DFT results

r²SCAN+rVV10 gives the point defect V_Zn^× in spinel ZnCo2O4 (28-atom cell) a total spin magnetic moment of the cell of 2 μB and a largest atomic spin magnetic moment of 0.237 μB. mBEEF gives the point defect Cd_In in Ba2AuInO4 (space group P4/mmm) (1 in 4) (remark: doubtful: the moment doesn't fit the electron count, so bands are partly filled on this k-mesh) a total spin magnetic moment of the cell of 0.781 μB and a largest atomic spin magnetic moment of 0.070 μB.